DFT results

Al₂SbAs (space group P4̄m2), Ruᵢ, chemically ordered alloy / DD-RSH-CAM / nearest-neighbour Ru–Al distance, charge state +2 2.69 Å / nearest-neighbour Ru–Al distance, charge state +1 2.63 Å / nearest-neighbour Ru–Al distance, charge state 0 2.62 Å